Simulation summary

We ran DFT-PBEsol on the (010) face of Nb2AlTiC4 [#12] (film thickness 4.6 Å) and found that its electronic DOS in a window of about ±0.2 eV centered on the Fermi energy is 0.498 states/eV per atom.
We ran DFT-PBEsol on the (110) face of Pt2Ta [#139] (film thickness 9.5 Å) and found that its E_vac − EF is 5.03 eV.
When a neutral Rh vacancy (VRh) in PtRhYSi2 [#119] (supercell of 25 atoms) is calculated with DFT (r2SCAN), the electronic DOS in a window of about ±0.4 eV centered on the Fermi energy is 0.443 states/eV per atom.
When Sc3MnN [R-3c] is calculated with DFT-PBEsol, the electronic DOS in a window of about ±0.4 eV centered on the Fermi energy is 1.133 states/eV per atom, the spin polarization near the Fermi level is -25.69 % and the max. atomic spin moment ms is 3.200 μB.
When Ge5Si2C9 [#1] is calculated with hybrid DFT (HSE06), the electronic DOS in a window of about ±0.4 eV centered on the Fermi energy is 0.124 states/eV per atom.
When a S-for-Se substitution (SSe) in Hf5Se4 [#87] (1-in-12 replacement) is calculated with r2SCAN+SOC (remark: doubtful: it includes the strain energy of another functional's geometry), the energy of substitution is -0.42 eV.
When a Hf-for-Y substitution (HfY) (15-fold site) in Y5As3 [#193] (1-in-20 replacement) is calculated with DFT (r2SCAN), the energy of substitution is 1.28 eV.
When the (11-20) face of Pb4SSe2Te [#160] (film thickness 8.7 Å) is calculated with hybrid DFT (HSE06), the nearest-neighbor distance averaged over all atoms is 2.834 Å, the slab thickness d between the centres of the outermost atoms is 7.053 Å and the separation of the closest pair of atoms is 2.726 Å.